Calculated properties

With ωB97M-V//ωB97X-D3(BJ), we obtain for gaseous NbCl5(C2H4) (name: pentachloro(ethylene)niobium) (remark: not checked against measurements) a vertical ionization energy of 10.62 eV, an adiabatic ionization energy (the cation is rearranged) of 9.23 eV, a vertical electron affinity of 2.97 eV, an adiabatic electron affinity of 3.43 eV and an anion vertical detachment energy of 3.68 eV.
With PBE0-D3(BJ)//ωB97X-D3(BJ), we obtain for gaseous Se(NHMe)(NEtMe) (name: (ethylmethylamido)(methylamido)selenium) (remark: not checked against measurements) a vertical ionization energy of 7.97 eV.
With CCSD(T)//ωB97X-D3(BJ), we obtain for gaseous Sb(NHMe)3 (name: tris(methylamido)antimony) (remark: not checked against measurements) a vertical ionization energy of 8.14 eV and an adiabatic ionization energy of 7.63 eV.
With CCSD(T)//ωB97X-D3(BJ), we obtain for gaseous TiCl3(NMe2) (name: trichloro(dimethylamido)titanium) (remark: not checked against measurements) a vertical ionization energy of 9.55 eV, a vertical electron affinity of 1.43 eV and an adiabatic electron affinity of 1.96 eV.